cubic MgZn7Se8 (F-43m, no. 216), W_{i} center, an ordered alloy by r2SCAN => Bader charge of the W atom (defect charge +3) 1.17 e, Bader charge of the W atom (defect charge +2) 0.92 e, Bader charge of the W atom (defect charge +1) 0.69 e, Bader charge of the W atom (defect charge 0) 0.43 e